Compound & Case & Method & Remark & Result \\
\hline
gas-phase reaction Hf(NMe2)3(NSi2H6) → Hf(NMe2)3 + NSi2H6 & NSi2H6: disilylamido & a collision-limit estimate on r2SCAN-D4//PBE0-D3(BJ) & not checked against measurements & log10 of the upper-bound first-order rate constant (s⁻¹) in the high-pressure limit at 200 °C -31.3; log10 of the upper-bound first-order rate constant (s⁻¹) in the high-pressure limit at 300 °C -22.4; log10 of the upper-bound first-order rate constant (s⁻¹) in the high-pressure limit at 400 °C -16.2 \\
the gas-phase reaction Ti(NHtBu)(OMe)3 → Ti(OMe)3 + NHtBu & - & a collision-limit estimate on ωB97M(2)//PBE0-D3(BJ) & not checked against measurements & log10 of the upper-bound first-order rate constant (s⁻¹) in the high-pressure limit at 200 °C -14.2; log10 of the upper-bound first-order rate constant (s⁻¹) in the high-pressure limit at 300 °C -7.9; log10 of the upper-bound first-order rate constant (s⁻¹) in the high-pressure limit at 400 °C -3.5 \\
gas-phase reaction TiCl2(OH)2 → TiCl(OH)2 + Cl & - & a collision-limit estimate on r2SCAN-D4//PBE0-D3(BJ) & not checked against measurements & log10 of the upper-bound first-order rate constant (s⁻¹) in the high-pressure limit at 200 °C -29.6; log10 of the upper-bound first-order rate constant (s⁻¹) in the high-pressure limit at 300 °C -21.5; log10 of the upper-bound first-order rate constant (s⁻¹) in the high-pressure limit at 400 °C -15.8 \\
gas-phase reaction [In(NCO)3]2 → 2 In(NCO)3 & - & a collision-limit estimate on ωB97M(2)//PBE0-D3(BJ) & not checked against measurements & log10 of the upper-bound first-order rate constant (s⁻¹) in the high-pressure limit at 200 °C -1.3; log10 of the upper-bound first-order rate constant (s⁻¹) in the high-pressure limit at 300 °C 2.2; log10 of the upper-bound first-order rate constant (s⁻¹) in the high-pressure limit at 400 °C 4.7 \\
gas-phase reaction Mo(PhEt)(CO)3 → Mo(CO)3 + PhEt & PhEt: ethylbenzene & a collision-limit estimate on r2SCAN-D4//PBE0-D3(BJ) & not checked against measurements & log10 of the upper-bound first-order rate constant (s⁻¹) in the high-pressure limit at 200 °C -8.3; log10 of the upper-bound first-order rate constant (s⁻¹) in the high-pressure limit at 300 °C -3.4; log10 of the upper-bound first-order rate constant (s⁻¹) in the high-pressure limit at 400 °C 0.0 \\
gas-phase reaction PH2(OiPr) → PH2 + OiPr & - & a collision-limit estimate on ωB97M(2)//PBE0-D3(BJ) & not checked against measurements & log10 of the upper-bound first-order rate constant (s⁻¹) in the high-pressure limit at 200 °C -19.0; log10 of the upper-bound first-order rate constant (s⁻¹) in the high-pressure limit at 300 °C -12.4; log10 of the upper-bound first-order rate constant (s⁻¹) in the high-pressure limit at 400 °C -7.8 \\
gas-phase reaction AuMe(PEt3) → AuMe + PEt3 & - & a collision-limit estimate on PBE0-D3(BJ) & not checked against measurements & log10 of the upper-bound first-order rate constant (s⁻¹) in the high-pressure limit at 200 °C -4.9; log10 of the upper-bound first-order rate constant (s⁻¹) in the high-pressure limit at 300 °C -0.9; log10 of the upper-bound first-order rate constant (s⁻¹) in the high-pressure limit at 400 °C 1.9 \\
the gas-phase reaction SiH3Br → SiH3 + Br & - & a collision-limit estimate on r2SCAN-D4//PBE0-D3(BJ) & not checked against measurements & log10 of the upper-bound first-order rate constant (s⁻¹) in the high-pressure limit at 200 °C -24.6; log10 of the upper-bound first-order rate constant (s⁻¹) in the high-pressure limit at 300 °C -17.4; log10 of the upper-bound first-order rate constant (s⁻¹) in the high-pressure limit at 400 °C -12.4 \\
gas-phase reaction TaOF3 → TaOF2 + F & - & a collision-limit estimate on PBE0-D3(BJ) & not checked against measurements & log10 of the upper-bound first-order rate constant (s⁻¹) in the high-pressure limit at 200 °C -49.9; log10 of the upper-bound first-order rate constant (s⁻¹) in the high-pressure limit at 300 °C -38.1; log10 of the upper-bound first-order rate constant (s⁻¹) in the high-pressure limit at 400 °C -29.8 \\
the gas-phase reaction BMe2(NiPr2) → BMe2 + NiPr2 & - & a collision-limit estimate on r2SCAN-D4//PBE0-D3(BJ) & not checked against measurements & log10 of the upper-bound first-order rate constant (s⁻¹) in the high-pressure limit at 200 °C -29.2; log10 of the upper-bound first-order rate constant (s⁻¹) in the high-pressure limit at 300 °C -20.5; log10 of the upper-bound first-order rate constant (s⁻¹) in the high-pressure limit at 400 °C -14.3 \\
gas-phase reaction IrCp(CO)(NCMe) → IrCp(CO) + MeCN & NCMe: acetonitrile & a collision-limit estimate on CCSD(T)//PBE0-D3(BJ) & not checked against measurements; a ground state's spin is unsure & log10 of the upper-bound first-order rate constant (s⁻¹) in the high-pressure limit at 200 °C 0.3; log10 of the upper-bound first-order rate constant (s⁻¹) in the high-pressure limit at 300 °C 3.4; log10 of the upper-bound first-order rate constant (s⁻¹) in the high-pressure limit at 400 °C 5.6 \\
gas-phase reaction CoCp(vtms)(CO) → CoCp(CO) + SiMe3(vinyl) & vtms: vinyltrimethylsilane & a collision-limit estimate on PBE0-D3(BJ) & not checked against measurements; at the collision or kT/h limit & log10 of the upper-bound first-order rate constant (s⁻¹) in the high-pressure limit at 400 °C 13.1 \\